First-principles data

amorphous oxide of Ga and Zn in the atomic ratio 1:5, Zn atom (bonded to 3 O; to 4 O without the defect; 1.70 Å from the defect) at an O vacancy (charge 0; the missing O was bonded to 4 Zn; nearest metals Zn at 1.6 Å, Zn at 1.7 Å, Zn at 1.7 Å, Zn at 1.9 Å and Zn at 3.7 Å) by r2SCAN (remark: such values missed their lab check; a learned potential made the glass; the sign means little, as η is near 1) => electric quadrupole interaction constant C_Q(⁶⁷Zn) 15.7 MHz, quadrupolar asymmetry 0.96
diffusion of the Al self-interstitial along the Σ7 (321)[-111] symmetric tilt grain boundary in CsCl-type NiAl by PBEsol (remark: not checked against measurements; a path might leave an antisite behind; may depend on the cell's width) => diffusion barrier along [1-45] 1.32 eV
Mo(110) (clean surface), surface Mo atom (bonded to 10 Mo, and to C of the adsorbate; 0.1 Å above the adsorbate-free surface's top heavy atom) beside the adsorbed product of the step OMe* → H2C=O* + H* (earlier: OMe is adsorbed alone), coverage 0.89 × 10¹⁴ cm⁻² by RPBE ΔSCF on r2SCAN+rVV10 geometries (remark: the product may have lower forms) => Mo 3d5/2 BE (vs. EF, one-point calibration to experiment) 227.76 eV, ΔBE(Mo 3d5/2) vs. the substrate peak -0.14 eV
amorphous oxide of In and Zn in the atomic ratio 1:3, O atom (bonded to 4 Zn at 1.94 to 2.32 Å), undefected host, quenched structure no. 4 by r2SCAN with semicore states (remark: such values missed their lab check; a learned potential made the glass) => ¹⁷O QCC (C_Q) -2.13 MHz
monoclinic HfO2, Al at the Hf position, charge 0, spin 1/2, about C1 symmetry, nucleus: O with 3 Hf at 2.03 to 2.16 Å, 2.94 Å from the atom with the most spin by HSE06 (remark: a lower, rearranged state exists) => ¹⁷O isotropic hyperfine coupling constant -3.75 MHz, ¹⁷O anisotropic HFCC A_aniso (A∥ = A_iso + 2A_aniso) -4.12 MHz, e²qQ/h for ¹⁷O -0.98 MHz, η_EFG 0.70, Voronoi atomic spin population ρ 0.022 electrons, spin-up minus spin-down s occupation in the atom's PAW sphere 0.001 electrons
perovskite SrTiO3:La,Al (1 La_Sr + 1 Al_Ti per 4 f.u.), lowest-energy arrangement identified, (001) epitaxial film, biaxial misfit strain +2%, P1, apc ≤ bpc by PBEsol (remark: not checked against measurements; for one orientation of the dopants) => cell length a 3.937 Å, lattice parameter b 3.937 Å, c lattice parameter 3.810 Å, cell volume divided by the number of formula units 59.06 Å^3, average bond angle at anions shared by neighboring octahedra 168.1 deg, max(abs(α − 90°), abs(β − 90°), abs(γ − 90°)) 0.1 deg
bare Co(0001), reaction Ru(tmm)(CO)3 → C7H5O3Ru* + H* (by C-H scission; Ru(tmm)(CO)3 = tricarbonyl(trimethylenemethane)ruthenium) at a full inhibitor layer of acetic acid (bound by AcOH → C2H3O2* + ½ H2; 6.8 per nm²), less one molecule per cell,, 1.47 nm² cell by optB88-vdW//r2SCAN+rVV10 (remark: not checked against measurements; the inhibitors move aside, over an unknown barrier) => final-state energy with products adsorbed, relative to reactants at infinite separation 0.60 eV
bare W(110), AlCl3 adsorbed on a full inhibitor layer of butanethiol (bound by BuSH → C4H9* + S* + ½ H2; 2.7 per nm²), 1.48 nm² cell, gas at 10 Pa by transition-state theory on rev-vdW-DF2//r2SCAN+rVV10 (remark: not checked against measurements; the inhibitors move aside, over an unknown barrier; with estimated vibrations) => log10 of the fractional coverage of physisorbed or chemisorbed intact molecules in equilibrium with the gas at 250 °C, not counting reactions 0.0
heavily doped InGaZnO4 (R3m) in which 3.1×10²¹ hydrogen atoms per cm³ replace 6.25% of the oxygen atoms, crystal with Ga and Zn in separate layers, periodic array of neutral dopants, site beside 1 Ga and 3 Zn, at the undoped r2SCAN lattice, no spin-orbit coupling by LAK on r2SCAN geometries (remark: the same calculation in HSE06 missed its lab check; the Fermi level is uncertain) => Fermi energy referenced to the VBM 4.046 eV, energy upshift ΔE of the fundamental absorption edge 2.073 eV
GaF3 in its bulk form (R-3c), etch reaction GaF3(s) + 3 Hacac(g) → Ga(acac)3(g) + 3 HF(g) by rev-vdW-DF2//r2SCAN+rVV10 (remark: only r2SCAN+rVV10 has a lab check's verdict) => overall reaction energy per removed atom 1.32 eV
RhSi (P213), free-standing 0.64 nm diameter [111] nanowire, 20 atoms per repeat, as Rh10Si10 by RPBE on rescaled r2SCAN geometries (remark: not checked against measurements) => energy per atom relative to the bulk crystal at 0 K 0.941 eV atom⁻¹, energy relative to bulk, normalised to the nominal surface area (T = 0 K) 1.82 J/m^2
bare Cu(111) slab, reaction SiH3(NiPr2) → SiH2(NiPr2)* + H* (SiH3(NiPr2) = (diisopropylamino)silane) at a full inhibitor layer of aniline (bound by aniline → C6H6N* + ½ H2; 5.4 per nm²), less one molecule per cell,, 1.48 nm² supercell, gas pressure 10 Pa by transition-state theory on rev-vdW-DF2//r2SCAN+rVV10 (remark: not checked against measurements; assumes that the H is carried off; from a constrained structure, not a true saddle; with estimated vibrations) => log10 of net reaction events per site per second at 150 °C, disregarding competing reactions -25.2, log10 of net reaction events per site per second at 250 °C, disregarding competing reactions -20.6, log10 of net reaction events per site per second at 350 °C, disregarding competing reactions -17.5